Simulation summary

Crystal & Space group & observed & Functional & Remark & ΔE$_{f}$ [eV per atom] \\
\hline
Ba2 O9 Sr1 Ti3 & Pm, No. 6 & - & WC & doubtful: it includes the strain energy of another functional's geometry & -3.20 \\
α-nickel(II) sulfide & P6$_{3}$/mmc, No. 194 & formation enthalpy -92.8 kJ/mol (NiAs type, 298 K) & PBE & - & -0.33 \\
N3 Nb1 Ti2 & C2/m, No. 12 & - & PBEsol & doubtful: it includes the strain energy of another functional's geometry & -1.74 \\
ordered Ge$_{0.25}$Si$_{0.75}$ & P2/m, No. 10 & - & PET-OMAD-S (machine-learned potential) & - & 0.01 \\